First-principles data

gaseous InHMe2, name: hydridodimethylindium by B2GP-PLYP-D3(BJ)//ωB97X-D3(BJ) (remark: not checked against measurements) => IE_v 9.25 eV, adiabatic ionization energy (AIE) 8.28 eV, adiabatic electron affinity (AEA) 0.26 eV, vertical photodetachment energy of the anion 0.95 eV
amorphous Ta2O5 with 4.7 OH/nm², reaction Ru(dmbd)(CO)3 → Ru(dmbd)(CO)2* + CO (Ru(dmbd)(CO)3 = tricarbonyl(2,3-dimethylbutadiene)ruthenium), 1.27 nm² periodic slab model by r2SCAN+rVV10 (remark: this method missed its lab check on barriers; one patch of a glass that a learned potential made; other bonds change too; the slab has a lower form) => barrier height measured from the adsorbed state 1.77 eV, TS energy relative to separated reactants 0.61 eV
Ta(CH3)I4* dissociation to TaI4* + CH3* on Al3Ta(110)-Al by RPBE//rev-vdW-DF2 (remark: this method puts whole depositions too far uphill) => ΔE_r (each adsorbed species calculated separately) -1.04 eV
gas-phase ligand exchange SiH(N(CH3)2)3 + AlH3 → SiH2(N(CH3)2)2 + AlH2(N(CH3)2) by PBE0-D3(BJ)//ωB97X-D3(BJ) (remark: not checked against measurements) => enthalpy of reaction at 298 K -28.3 kJ mol⁻¹
gas-phase dissociative ionization e⁻ + GeMe3(OAc) → GeMe3⁺ + OAc + 2 e⁻ by r2SCAN-D4//ωB97X-D3(BJ) (remark: not checked against measurements) => reaction threshold energy from thermochemistry at 0 K 10.40 eV
the gas-phase dissociation BF3(OMe2) → BF3 + Me2O by B2GP-PLYP-D3(BJ)//ωB97X-D3(BJ) (remark: not checked against measurements) => ΔE_diss(0 K) 0.57 eV
dissociation of adsorbed PH into adsorbed H and P on the Ru/Si-terminated (110) surface of CsCl-type RuSi by rev-vdW-DF2 => transition-state P–H bond length for the bond being broken 1.89 Å, imaginary frequency of the transition state (magnitude, rigid slab) 305 cm⁻¹, net Bader charge of the adsorbate at the transition state -0.55 e, ZPE correction to the forward barrier -0.04 eV
interstitial Ga in amorphous Si4O5N2, q = 0 e, averaged over the simulation cells by r²SCAN (remark: a learned potential made the glass; charge or spin leaves the guest in some cells) => Bader charge of Ga at the start of migration 0.93 e, total spin moment at the initial state (IS) of the hop 1 Bohr magnetons, NN distance of Ga (initial state, IS, of the migration path) 1.88 Å, strain energy of the glass in the initial state of migration 4.60 eV
β-Ga2O3 in C2/m, Ge on Ga's site next to a vacancy of Ga, charge 0, spin 1, on the Ga site with 4 O at a mean 1.84 Å and the Ga site with 4 O at a mean 1.84 Å, about C2h symmetry, nucleus: Ga with 4 O at 1.83 to 1.86 Å, 4.28 Å from the atom with the most spin, mean of 2 alike by DD-PBE0 on HSE06 geometries => ⁶⁹Ga quadrupolar coupling constant C_Q 15.4 MHz, site spin magnetisation (Voronoi-cell integration) 0.000 electrons
amorphous InGaZnO4 quenched at 270 K/ps, O atom (bonded to 4 In and 1 Zn at 2.11 to 2.52 Å), sample 8, generated by quenching, no defect introduced by LAK on r2SCAN geometries (remark: such values missed their lab check; a learned potential made the glass) => ¹⁷O quadrupolar coupling constant C_Q 3.62 MHz
amorphous In-Zn-O with In:Zn = 2:1, Zn atom (bonded to 4 O at 1.96 to 2.10 Å), sample 2, generated by quenching, no defect introduced by r2SCAN with semicore states (remark: such values missed their lab check; a learned potential made the glass) => ⁶⁷Zn NMR quadrupolar coupling parameter C_Q 30.5 MHz
aqueous-phase reaction in which the HO2⁻ anion oxidizes the Si-H bond of a Si(SiH3)3-H cluster used to model silicon, reactants plus 3 explicit H2O, etchant conc. 1 M, multistep oxidative route by B3LYP-D4/C-PCM (remark: this method missed its lab check) => ΔG(lower → upper point) at T = 25 °C using the barrier-determining pair from ωB97M-V 88.0 kJ mol⁻¹